When Be4SiGe (R-3m) is calculated with LDA (remark: without LO-TO splitting), the highest optical phonon frequency at Γ is 540 cm⁻¹.

When Hf3C2F (P-3m1) (on the lattice of Hf3C2N) is calculated with GGA-PBEsol (remark: without LO-TO splitting), the highest optical phonon frequency at Γ is 684 cm⁻¹.

When Ti3C2N (I4/mmm) (on the lattice of Zr3C2N) is calculated with HSE06, the calculated electronic band gap is 0.00 eV.

When the Pd-Pt-Cu compound PdPt5Cu2 (I4/mmm) is calculated with HSE06 (remark: doubtful), the density of states within about 0.4 eV of the Fermi energy is 0.571 states/eV per atom.